Y<sub>17</sub>SbB<sub>36</sub> (R-3m, #166) by rMS-RPBEl → mean density of states in a window of roughly ±0.4 eV centred on E<sub>F</sub> 0.282 states/eV per atom